Simulation summary

| Compound | Space group | Case | Method | Remark | Result |
|---|---|---|---|---|---|
| ScVIr2Sb2 | I-42d | gap: HSE06, wavelength: 365, period: 100, width: 30, height: 150 | an index that was given by hand | with an index that was given by hand | wire grid polarizer contrast ratio at 365 nm 59.7 dB; wire-grid transmittance T at λ = 365 nm 59 %; optical constant n of the film at a wavelength of 365 nm 3.93; imaginary part of the film's refractive index at 365 nm 2.43 |
| DySb3Se6 | P2_1/m | - | Meep, on r²SCAN with the gap of HSE06 | - | wire grid polarizer contrast ratio at 365 nm 43.4 dB; wire-grid transmittance T at λ = 365 nm 62 % |